Computed values

Calculations on a V_O-Mg_Si pair in alpha-quartz silica (charge -2) with DFT-r2SCAN (remark: such values missed their lab check) yield an initial-state O 1s binding-energy shift from the perfect crystal (one atom 3.3 Å from the defect's centre, the higher in value of 2 sorts there) of -1.33 eV, an initial-state O 1s binding-energy shift from the perfect crystal (one atom 3.4 Å from the defect's centre) of -1.78 eV, an initial-state O 1s binding-energy shift from the perfect crystal (one atom 3.7 Å from the defect's centre) of -1.26 eV and an initial-state O 1s binding-energy shift from the perfect crystal (one atom 3.9 Å from the defect's centre) of -1.31 eV.